Crystal	Symmetry	Theory	Remark	Energy per atom referenced to the P2/m atomic arrangement [meV atom⁻¹]
monoclinic TaNbO₅	Cm, No. 8	MACE-MPA-0 (machine-learned potential)	-	0.854
monoclinic BiSbTe₃	Cm, No. 8	PBEsol+D3	doubtful: it includes the strain energy of another functional's geometry	0.527